Simulation summary

PBE+D4 predicts that tetragonal ordered In₀.₅Al₀.₅Sb (P-4m2) (uniaxial strain ε = +0.8% along [001]) has a lowest zone-centre optic mode frequency (negative when imaginary) of 44.59 1/cm.

PET-OMat-S (machine-learned potential) predicts that HfTa2Nb2N5 (R3m) has a lowest zone-centre optic mode frequency (negative when imaginary) of 67.73 1/cm.